Task: estimate the HSE06 result for NaMn₂VF₈ (space group Cmmm).
Answer: calculated smallest direct gap 3.40 eV